Calculated properties

| crystal | system | method | ²⁷Al nuclear quadrupole coupling constant (NQCC) [MHz] | EFG asymmetry parameter η | Voronoi spin population of the atom [electrons] | site-projected net spin of s character (PAW sphere) [electrons] | l = 1 component of the spin population in the atom's PAW sphere [electrons] | integrated d spin density inside the atomic PAW sphere [electrons] |
|---|---|---|---|---|---|---|---|---|
| wurtzite AlN | Si substituting for Al paired with a vacant N site, charge +1, spin 1/2, about Cs symmetry, nucleus: Al with 3 N at 1.87 to 1.89 Å, 3.2 Å from the atom with the most spin | HSE06 hybrid DFT | 14.3 | 0.18 | 0.094 | 0.007 | 0.014 | 0.006 |